Calculated properties

## hexagonal BN, (Be_{B} + Be_{B}) complex, at the measured lattice, charge +1, spin 3/2, about C1 symmetry, nucleus: B with 3 N at 1.42 to 1.45 Å, 3.12 Å from the atom with the most spin
DD-PBE0 on HSE06 geometries results
¹¹B Fermi contact term A_iso: -8.96 MHz
A_dip(¹¹B) (A∥ = A_iso + 2A_dip): -1.56 MHz
nuclear quadrupole coupling constant of ¹¹B: 3.68 MHz
Voronoi atomic spin population ρ: -0.029 electrons